Computed values

When La$_2$O$_2$(CO$_3$) [Cmcm, no. 63] is calculated with r2SCAN, the effective hole mass parallel to b is 1.7 m0, the c-axis hole mass m$_h$,c is 1.9 m0 and the m$_h$* (∥ a) is 2.3 m0.
When CsCr3S5 [C2/m] is calculated with r2SCAN, the hole eff. mass (3° from c) is 1.7 m0, the effective hole mass parallel to b is 4.2 m0 and the m$_h$ at 3° to the (100) plane normal is 6.6 m0.
When potassium lanthanum neodymium telluride (K$_3$LaNd$_2$Te$_6$) [C2/m, no. 12] is calculated with r2SCAN+rVV10, the effective hole mass parallel to b is 0.46 m0, the m$_h$* (∥ a) is 0.46 m0 and the m$_h$* (⊥ ab plane) is 2.1 m0.
When calcium gallium arsenide (Ca$_3$Ga$_2$As$_4$) [Pnnm, no. 58] is calculated with r2SCAN, the m$_h$* (∥ a) is 0.20 m0, the c-axis hole mass m$_h$,c is 0.56 m0 and the effective hole mass parallel to b is 0.61 m0.
When CoPt(NH$_3$)$_4$(C$_2$O$_4$)$_2$·4H$_2$O [I222, no. 23] is calculated with r2SCAN+U+rVV10, the effective hole mass parallel to b is 15 m0 and the m$_h$* (∥ a) is 37 m0.
When mercury titanium iodide (HgTiI$_3$) [P$\bar{6}$c2, no. 188] is calculated with r2SCAN+U+rVV10, the effective mass of holes in the a–b plane is 6.0 m0 and the c-axis hole mass m$_h$,c is 0.26 m0.
When CaYAgTe2Se [Cmcm] is calculated with r2SCAN+rVV10, the c-axis hole mass m$_h$,c is 0.41 m0, the effective hole mass parallel to b is 0.70 m0 and the m$_h$* (∥ a) is 0.80 m0.
When RbAgPS3 [C2/m] is calculated with r2SCAN+rVV10, the effective hole mass parallel to b is 0.64 m0, the valence-band hole effective mass at an angle of 12° to the reciprocal axis c* is 2.2 m0 and the m* of holes at 12° from the a-axis is 3.0 m0.
We ran r2SCAN on sodium phosphide (Na$_3$P$_{11}$) [Pbcn, no. 60] and found that its c-axis hole mass m$_h$,c is 2.9 m0, its effective hole mass parallel to b is 5.8 m0 and its m$_h$* (∥ a) is 7.1 m0.
When cesium strontium yttrium bromide (CsSr$_2$YBr$_8$) [P2/m, no. 10] is calculated with r2SCAN+rVV10, the m$_h$ at 16° to the (100) plane normal is 0.67 m0 and the hole eff. mass (16° from c) is 5.9 m0.
When barium lanthanum copper sulfide (BaLaCuS$_3$) [Pnma, no. 62] is calculated with r2SCAN+rVV10, the c-axis hole mass m$_h$,c is 1.1 m0, the effective hole mass parallel to b is 1.6 m0 and the m$_h$* (∥ a) is 3.1 m0.
When potassium lead neptunium sulfide (K$_2$PbNpS$_4$) [P2/m, no. 10] is calculated with r2SCAN+rVV10, the m* of holes at 8° from the a-axis is 0.48 m0, the effective hole mass parallel to b is 1.2 m0 and the valence-band hole effective mass at an angle of 8° to the reciprocal axis c* is 3.2 m0.
When strontium calcium copper hydride (SrCaCu$_2$H$_6$) [C2/c, no. 15] is calculated with r2SCAN, the m$_h$ at 2° to the (100) plane normal is 0.27 m0, the hole eff. mass (2° from c) is 1.8 m0 and the effective hole mass parallel to b is 2.3 m0.
When calcium gallium arsenide (CaGa$_2$As$_2$) [P2/m, no. 10] is calculated with r2SCAN, the m$_h$ at 2° to the (100) plane normal is 0.24 m0, the effective hole mass parallel to b is 0.64 m0 and the hole eff. mass (2° from c) is 8.7 m0.
We ran r2SCAN+rVV10 on Tl2PbPo2 [R-3m] and found that its effective mass of holes in the a–b plane is 0.11 m0 and its c-axis hole mass m$_h$,c is 0.83 m0.
We ran r2SCAN on bismuth copper scandium sulfide (Bi$_2$CuScS$_5$) [Cmc2$_1$, no. 36] and found that its m$_h$* (∥ a) is 0.47 m0 and its c-axis hole mass m$_h$,c is 1.7 m0.